DFT results

[WC] Sc4Hf5ZrCo4 (space group P1) (remark: doubtful: it includes the strain energy of another functional's geometry): Sc2Zr3Co2–Sc2Hf3Co2 mixing energy (C2/m endmembers as reference) = 1.474 meV/atom
[HSE12] Sc4Hf3Zr3Co4 (space group P-1) (remark: doubtful: it includes the strain energy of another functional's geometry): Sc2Zr3Co2–Sc2Hf3Co2 mixing energy (C2/m endmembers as reference) = -0.516 meV/atom